{"formula": "AlZn5Sc6", "sg": "Cmmm", "xc": "PET-MAD-S 1.6 (machine-learned potential)", "E_form [eV/atom]": -0.46}
{"formula": "Zn3Be3Se4Te2", "sg": "P3m1", "xc": "HSE06", "computed min. direct gap [eV]": 1.987}
{"formula": "In4AsSb3", "sg": "I-42m", "xc": "PBEsol", "volume per atom [Å³ per atom]": 32.9}
{"formula": "scandium disilicide", "sg": "Cmcm", "case": "under +3% shear between [010] and [100]", "xc": "PBEsol", "electronic density of states near the Fermi level (within about 0.2 eV) [states/eV per atom]": 0.371, "strain-induced change in total energy [meV atom⁻¹]": 3.893, "shear component of the stress tensor [GPa]": 2.540}
{"formula": "AlCu3Ni3Rh", "sg": "R3m", "xc": "PET-OMat-S (machine-learned potential)", "volume per atom [Å³ per atom]": 11.9}
{"formula": "Pd3Au", "sg": "Cmmm", "xc": "MS0", "volume per atom [Å³ per atom]": 15.1}
{"formula": "PdCoSi", "sg": "P4/nmm", "case": "at the lattice parameters of PdPtSi", "xc": "r2SCAN", "mean distance to the closest neighbouring atom [Å]": 2.432, "⟨d_NN⟩ (Co site, 4-fold coordination) [Å]": 2.344}
{"formula": "BaSrO4", "sg": "C2/m", "xc": "TASK", "reflectance (589 nm) [%]": 7.349, "real part of the complex refractive index at 589 nm": 1.744, "589 nm extinction coefficient": 0.000, "real part of the complex refractive index at 193 nm": 1.910, "193 nm extinction coefficient": 0.072}